DFT results

Calculations on Mo5B2Si (space group I4/mcm) with DFT-LDA yield a density of states within about 0.4 eV of the Fermi energy of 0.606 states/eV per atom. With DFT-LDA, we obtain for CuV2S4 (space group Fd-3m) (under an applied pressure of 6 GPa) a density of states within about 0.4 eV of the Fermi energy of 0.742 states/eV per atom and a maximum spin magnetic moment on a single atom of 0.000 μ_B. Calculations on TaPt3Se8 (space group P2/m) with r2SCAN+rVV10 yield a density of states within about 0.4 eV of the Fermi energy of 0.334 states/eV per atom. With DFT-LDA, we obtain for Mo3TiS5Se3 (space group P3m1) a density of states within about 0.4 eV of the Fermi energy of 0.202 states/eV per atom. Calculations on MoRu11 (space group R32) with rVV10 yield a density of states within about 0.4 eV of the Fermi energy of 0.908 states/eV per atom. With PBE+D3, we obtain for InLiO (space group C2/m) a density of states within about 0.4 eV of the Fermi energy of 0.172 states/eV per atom. With DFT (r2SCAN), we obtain for TaSiC2 (space group Pm) a density of states within about 0.4 eV of the Fermi energy of 0.244 states/eV per atom. Calculations on HfZrNb2O8 (space group C222) with AM05 (remark: doubtful) yield a density of states within about 0.4 eV of the Fermi energy of 0.508 states/eV per atom.